Simulation summary

When orthorhombic Cu4CdMgO6 in Pmm2 is calculated with SevenNet-0 (machine-learned potential), the formation enthalpy is -0.98 eV per atom. We ran r2SCAN meta-GGA on CuBaOH in P4/nmm and found that its mean atomic volume is 14.2 Å^3/atom. We ran r2SCAN+D3(BJ) on SnH2F2 in C2/c (remark: doubtful) and found that its hole effective mass (harmonic mean over directions) is 1.076 m_e. When orthorhombic PtNi5Co4 in Amm2 is calculated with HSE06 hybrid DFT (remark: doubtful: the cells may be in different spin or electronic states, so their differences needn't come from the stated change), the DOS within ~0.2 eV of E_F is 0.234 states/eV per atom, the spin polarization near the Fermi level is -7.39 % and the largest local magnetic moment (spin contribution) is 2.265 Bohr magnetons. When triclinic niobia in P-1 (under 4 GPa pressure) is calculated with DFT-LDA, the electron effective mass is 1.02 m_e. When Nb2O5 (phase not stated) at ambient pressure is measured, the electron mass is 3 m_e (density-of-states). We ran r2SCAN meta-GGA on cubic SrTlF3 in Pm-3m (using the TlYbF3 cell parameters) and found that its calculated minimum vertical band gap is 4.812 eV. When tetragonal AuRuSc2 in P4_2/mmc is calculated with TASK, the DOS within ~0.4 eV of E_F is 0.418 states/eV per atom. We ran PET-OMAD-S (machine-learned potential) on orthorhombic ordered In0.75Ga0.25Te in Pmmm and found that its mean atomic volume is 28.0 Å^3/atom. We ran PET-OMat-S (machine-learned potential) on cubic GaCoRuTa in F-43m (+2% isotropic strain within the (111) plane) and found that its mean atomic volume is 14.5 Å^3/atom. We ran DFT (PBEsol) on UCu2P2 in P-3m1 (+2.25% biaxial strain in the (10-10) plane, other dimensions held) and found that its spin polarization near the Fermi level is 99.55 % and its avg. in-plane stress (+ = tension) is 6.511 GPa. When orthorhombic Ni3MoGe2Si2 in Amm2 is calculated with SevenNet-0 (machine-learned potential), the arithmetic mean of the Voigt and Reuss shear moduli is 32.66 GPa, the aggregate Young's modulus Y (VRH) is 92.38 GPa, the polycrystalline Poisson's ratio ν (Hill average) is 0.414, the v_L (polycrystal) is 5.467 km s⁻¹, the v_t (polycrystal) is 2.093 km s⁻¹ and the Debye temperature Θ_D from the average sound velocity is 299.2 K. We ran rev-vdW-DF2 on trigonal PbHgS in P3m1 and found that its calculated bandgap energy is 0.42 eV. We ran optB88-vdW on tetragonal C2HgN2 in I-42d (applied [110]–[001] shear of +1.5%) and found that its hole effective mass (harmonic mean over directions) is 2.157 m_e. We ran HSE06 hybrid DFT on orthorhombic Co5Hf in Cmmm and found that its DOS within ~0.2 eV of E_F is 0.331 states/eV per atom, its spin polarization near the Fermi level is -52.18 % and its largest local magnetic moment (spin contribution) is 1.874 Bohr magnetons. When trigonal NiPt2Zr3Ge3 in P3m1 is calculated with r2SCAN+SOC, the hole effective mass (harmonic mean over directions) is 0.484 m_e. We ran GW (G0W0@PBEsol) on B2 GaRu in Pm-3m and found that its calculated bandgap energy is 0.00 eV. We ran vdW-DF-C09 on NaAl2S3I in Cm (remark: doubtful) and found that its electron effective mass is 0.39 m_e. When Al in P6/mmm is calculated with EAM (force field), the arithmetic mean of the Voigt and Reuss shear moduli is 14.38 GPa, the aggregate Young's modulus Y (VRH) is 40.66 GPa, the C11 is 112.1 GPa, the C12 is 70.80 GPa, the C13 is 52.88 GPa and the C33 is 131.8 GPa. As measured, Al (Fm-3m) has a shear modulus of 25 GPa (approximate). As measured, Al (fcc, Fm-3m) has a Young's modulus of 70 GPa. We ran BEEF-vdW on rhombohedral In4CuAu2 in R-3m and found that its DOS within ~0.2 eV of E_F is 0.425 states/eV per atom. We ran HSE06 hybrid DFT on Sc3Ga2Al2N7 in R3m (on the lattice of Sc3In2Al2N7) and found that its calculated minimum vertical band gap is 2.475 eV. We ran DFT (PBEsol) on NaScSe2 in P3m1 (on the lattice of CuScSe2) and found that its hole effective mass (harmonic mean over directions) is 0.775 m_e, its C11 is 119.1 GPa, its C12 is 83.96 GPa, its C13 is 101.8 GPa and its C33 is 129.8 GPa. We ran DFT (PBEsol) on Cu9Ni2Au in P4/mmm (on the lattice of Pd9Ni2Au) and found that its DOS within ~0.4 eV of E_F is 0.723 states/eV per atom. We ran BEEF-vdW on hexagonal SnFe2 in P6_3/mmc and found that its magnetic moment per atom is 1.43 μB per atom. We ran HSE06 hybrid DFT on tetragonal MnVCaP2 in I-4m2 (remark: doubtful: it includes the strain energy of another functional's geometry) and found that its formation enthalpy is -0.83 eV per atom. We ran DFT (PBEsol) on rhombohedral Ni3Ca2P in R-3m and found that its crystal density is 5.423 g/cm^3, its average distance from each atom to its closest neighbor is 2.581 Å, its unit cell dimension a is 5.100 Å, its unit-cell edge length c is 11.71 Å and its avg. NN distance at the Ni site (12 neighbors) is 2.713 Å. We ran PET-OMat-S (machine-learned potential) on trigonal CuCo7Ta3Ti in P3m1 and found that its arithmetic mean of the Voigt and Reuss shear moduli is 78.54 GPa, its aggregate Young's modulus Y (VRH) is 208.2 GPa, its C11 is 343.3 GPa, its C12 is 131.0 GPa, its C13 is 132.3 GPa and its C33 is 316.2 GPa. We ran HSE06 hybrid DFT on hexagonal SnFe3 in P6_3/mmc and found that its calculated bandgap energy is 0.00 eV. We ran HLE16 on rhombohedral Bi6O8S in R-3 (remark: doubtful) and found that its hole effective mass (harmonic mean over directions) is 2.399 m_e. We ran HSE03 on tetragonal copper zinc tin sulfide in I-42m (uniaxially strained by +2.25% along [110], zero transverse strain) and found that its calculated bandgap energy is 1.00 eV. We ran LDA+U on rhombohedral neptunyl(VI) fluoride in R-3m and found that its magnetic moment per atom is 0.20 μB per atom. We ran r2SCAN+rVV10 on monoclinic Mn2MgCl6 in C2/m (remark: not the ground state) and found that its mean atomic volume is 22.4 Å^3/atom. When orthorhombic Ga3Co4V in Cmmm (ordered Cmmm structure with 42% unlike-atom pairs) is calculated with r2SCAN meta-GGA, the DOS within ~0.4 eV of E_F is 0.439 states/eV per atom, the spin polarization near the Fermi level is 32.41 %, the largest local magnetic moment (spin contribution) is 0.840 Bohr magnetons and the relative energy vs. I4/mmm ordering is 16.24 meV/atom.